Calculations on a neutral H interstitial in VNbCSn (space group P-3m1) (32-atom cell, from the pure elements) with PET-OMat-S (machine-learned potential) yield a formation enthalpy of 0.8 eV.

With HSE06 hybrid DFT, we obtain for Cr2InTe4 (space group #141) a density of states within about 0.4 eV of the Fermi energy of 0.233 states/eV per atom, a spin polarisation of the electronic states near the Fermi level of 79.75 % and a max. atomic spin moment m_s of 3.685 Bohr magnetons.

With SOGGA, we obtain for a neutral missing Sc atom (V_Sc) (site 1 of 3) in Mg4Sc5Au (space group #123) (40-atom supercell, elemental reference states) (remark: doubtful: it includes the strain energy of another functional's geometry) a formation enthalpy of 1.6 eV.

With r2SCAN meta-GGA, we obtain for MnRu2RhGa2 (space group C2/m) (remark: not the ground state) a heat of formation of -0.5 eV atom⁻¹.